First-principles data

an extra Ca atom in amorphous Ta2O5, Fermi level at mid-gap
functional: DD-PBE0 on r2SCAN geometries
remark: not checked against measurements; a learned potential made the glass
most stable charge state: 2 e

cubic Si in Fd-3m, No. 227, Fe on an interstitial site at the Frank sessile partial dislocation of interstitial type, Burgers vector 1/3⟨111⟩, line along ⟨110⟩, fault plane (111), core structure: 5/7 ring, with every atom fourfold, one defect per 15.4 Å of line
functional: HSE06 on r2SCAN geometries
remark: not checked against measurements
equilibrium charge state q at the dislocation core for EF = E_VBM + Eg/2: 1 e
ground-state charge of the defect in bulk material away from the dislocation, EF at the middle of the band gap: 1 e
(+1/0) transition level above the bulk valence band maximum for the defect in bulk material: 0.75 eV